{"formula": "Au3SbBi2", "sg": "No. 63", "case": "(100) face, 20.4 Å thick layer", "xc": "r²SCAN", "work function Φ [eV]": 4.3}
{"formula": "SrInClBr2", "sg": "No. 11", "case": "In_Br^{×} defect (4-fold site), 30-atom host supercell", "xc": "HISS", "remark": "doubtful: the cell, or its vacuum, may be too small for this result", "calculated largest Eg near the Fermi energy [eV]": 1.051, "calculated HOMO-LUMO energy gap ΔEHL [eV]": 0.649}
{"formula": "Cs4In2SeCl9", "sg": "Cm", "case": "far pair", "xc": "PBEsol+SOC", "net spin magnetization integrated over the cell [Bohr magnetons]": 1.929, "maximum site-projected spin moment [Bohr magnetons]": 0.467, "largest orbital moment magnitude on any atom [Bohr magnetons]": 0.199}
{"formula": "CsBi2F7", "case": "(100)-oriented film, around 7 Å in thickness, indices relative to the ordered structure's axes, outermost F exchanged for Cl", "xc": "r²SCAN", "calculated Eg [eV]": 4.0}
{"formula": "ordered Cd0.8Zn0.2S", "sg": "No. 44", "xc": "PET-OMAD-S (machine-learned potential)", "K0 [GPa]": 62}
{"formula": "Sr2NF", "sg": "No. 227", "case": "(001) face, 7.9 Å thick layer", "xc": "vdW-DF2", "E_vac − E_VBM [eV]": 3.0}
{"formula": "Zr2TiCN2", "sg": "No. 156", "case": "Mo_Zr defect (next to 3 C and 3 N), 25% Mo substitution", "xc": "DFT-LDA", "density of electronic states g(E) within roughly 0.4 eV on either side of the Fermi level [states/eV per atom]": 0.386}
{"formula": "Cs2TlH3F6", "sg": "C2/m", "xc": "SevenNet-0 (machine-learned potential)", "atomic volume [Å3/atom]": 23}
{"formula": "Y3PdAg2", "sg": "P-3m1", "case": "(11-20) surface, 7.5 Å film", "xc": "HSE", "remark": "doubtful: it includes the strain energy of another functional's geometry", "surface energy γ [J/m2]": 1.0}
{"formula": "CoPt2Cu4", "sg": "Immm", "case": "(010) surface, 9.0 Å film", "xc": "r²SCAN", "work function Φ [eV]": 4.9}
{"formula": "Sc2Zr3C4", "sg": "No. 12", "case": "Hf_Zr defect (6-fold site), 1 in every 9 substituted", "xc": "DFT-LDA", "remark": "doubtful: it includes the strain energy of another functional's geometry", "substitution energy [eV]": -0.2}
{"formula": "WMo2S5Te", "sg": "No. 8", "case": "2D form, 1L nanosheet", "xc": "HSE06+D3(BJ)", "calculated smallest direct gap [eV]": 2.048}
{"formula": "Cs2PbF2Cl2", "sg": "No. 139", "case": "(100) face, 7.3 Å thick layer", "xc": "r²SCAN", "surface energy γ [J/m2]": 0.2}
{"formula": "Y2PtZn3", "sg": "No. 25", "case": "In_Zn defect (next to 2 Pt and 1 Zn), 1 in every 24 substituted", "xc": "vdW-DF3-opt1", "density of electronic states g(E) within roughly 0.4 eV on either side of the Fermi level [states/eV per atom]": 0.646}
{"formula": "MnCo5Ga6", "sg": "No. 71", "case": "(001) face, 6.0 Å thick layer", "xc": "GGA-PBEsol", "surface energy γ [J/m2]": 1.7}
{"formula": "EuGa", "sg": "No. 12", "case": "(001) face, 15.7 Å thick layer", "xc": "HISS", "remark": "doubtful: it includes the strain energy of another functional's geometry", "surface energy γ [J/m2]": 0.4}
{"formula": "Ti2NiZn5", "sg": "No. 139", "case": "(100) face, 7.7 Å thick layer", "xc": "HSE", "remark": "doubtful", "magnetization M [μ_B/atom]": 0.3}
{"formula": "Pb2TiNbO6", "sg": "No. 123", "case": "Sn_Pb defect, 1 in every 8 substituted", "xc": "r²SCAN", "cell parameter a [angstrom]": 4.009, "lattice constant c [angstrom]": 7.996, "doped-site bond distance d_avg, averaged over the 12 nearest neighbours [angstrom]": 2.846, "relative change in volume per atom [%]": 0.332}
{"formula": "CaAu4Ag2", "sg": "No. 139", "case": "(101) face, 12.8 Å thick layer", "xc": "r2SCAN-L", "work function Φ [eV]": 4.5}
{"formula": "SrCo2GeP", "sg": "No. 107", "case": "Pb_Ge defect, 1 in every 5 substituted", "xc": "BEEF-vdW", "density of electronic states g(E) within roughly 0.4 eV on either side of the Fermi level [states/eV per atom]": 0.617}
{"formula": "La3FeC3", "sg": "No. 63", "xc": "r²SCAN", "remark": "doubtful", "K0 [GPa]": 89}
{"formula": "BaSrCuGe", "case": "(11-20)-oriented film, around 9 Å in thickness, indices relative to the ordered structure's axes, outermost Ba exchanged for Li", "xc": "HSE", "remark": "doubtful", "work function Φ [eV]": 3.1}
{"formula": "hexagonal diamond Si", "sg": "No. 194", "case": "Mn_Si defect, 1 in every 72 substituted", "xc": "r²SCAN", "remark": "doubtful", "substitution energy [eV]": 1.9}
{"formula": "TiMo3Ga2C2", "sg": "No. 156", "case": "Ga_Mo^{×} defect (site 3 of 3), 32-atom host supercell", "xc": "r2SCAN+SOC", "density of electronic states g(E) within roughly 0.4 eV on either side of the Fermi level [states/eV per atom]": 0.461}